bare W(110), surface W atom (bonded to H and 10 W; level with the adsorbate-free surface's top heavy atom; one of 2 alike) beside the adsorbed product of the step AlHMe2 → AlMe2* + H*, coverage 0.88 per nm²
functional: r2SCAN ΔSCF on r2SCAN+rVV10 geometries
remark: its lab check passed, but had no case like this; the product may have lower forms
W 4f7/2 BE (vs. E_F, one-point calibration to experiment): 31.21 eV
W 4f7/2 core-level shift with respect to the substrate line: -0.18 eV
initial-state component of the W 4f7/2 binding energy shift with respect to the substrate line: -0.02 eV
final-state contribution to the W 4f7/2 core-level shift relative to the substrate peak: -0.16 eV